Computed values

| formula | case | method | remark | equilibrium charge state for E$_{F}$ = E$_{VBM}$ of a-InGaZnO$_{4}$ [e] | stable charge state at the CBM of amorphous InGaZnO$_{4}$ [e] |
|---|---|---|---|---|---|
| an O vacancy near the interface of amorphous SiO2 on amorphous InGaZnO4 | 5.6 Å into the amorphous SiO2 from interface 2 | r2SCAN | one site in one model; shallow levels aren't counted | 2 | 0.00 |